First-principles data

The (010) surface of Sc5GeS5 (C2/m) was studied in r2SCAN+rVV10, where its surface energy per unit area equals 0.78 J m-2.

Within r2SCAN, a (21-31) slab of ScRh6Ge4 (scandium rhodium germanide) (No. 187) is found to have a surface energy per unit area of 1.77 J m-2.

Within r2SCAN+rVV10, a (001) slab of Li-Hg-Tl compound Li2HgTl (No. 123) is found to have a surface energy per unit area of 0.71 J m-2.

A (0001) slab of Nb3AlC2 (niobium aluminum carbide) (No. 194) was studied in r2SCAN, where its surface energy per unit area equals 2.45 J m-2.